Computed values

InAlPSb (space group Pmm2) by DFT-PBE -> shear modulus (Hill average) 28.97 GPa, Young's modulus (Hill average) 73.68 GPa, Poisson's ratio (Hill average) 0.272, Vickers hardness (empirical estimate) 4.375 GPa, longitudinal speed of sound in a polycrystal 4.596 km/s
trigonal In2GaP3 (space group P3m1) by hybrid DFT (HSE06) -> calculated band gap 1.44 eV
monoclinic K6Mn2O7 (space group P21/c) by DFT (r2SCAN) -> largest spin moment on one atom 2.600 μB
hexagonal BaAgAs (space group P63/mmc), biaxial ε_∥ = -3%, (10-10) plane by vdW-DF-C09 -> calculated band gap 0.00 eV
rhombohedral NaLa2FeO6 (space group R-3), biaxially strained by +2% in the (11-20) plane, cell otherwise fixed by LAK (remark: doubtful) -> hole mass (harmonic mean over directions) 3.217 m_e
V5B2Si T2 phase, +3% [110] uniaxial strain by MACE-MPA-0 (machine-learned potential) -> energy relative to the unstrained cell 10.33 meV/atom, uniaxial stress, positive in tension 9.675 GPa
GaNbO4 (space group P21/c) by DFT-PBEsol -> density 6.332 g/cm³, mean distance to the nearest neighbour 1.993 Å, lattice constant a 4.924 Å, lattice constant b 4.937 Å, lattice constant c 4.890 Å, β of the conventional cell 90.52 °
orthorhombic Hg2MgSTe2 (space group Imm2), -1% [100] uniaxial strain by MACE-MPA-0 (machine-learned potential) -> volume 32.6 Å³ per atom